First-principles data

crystal; space group; theory; frequency of the lowest Γ-point optical mode (negative values denote imaginary frequencies) [cm⁻¹]
Sc₂GaAl₃N₆; Cm; SevenNet-l3i5 (machine-learned potential); 121.4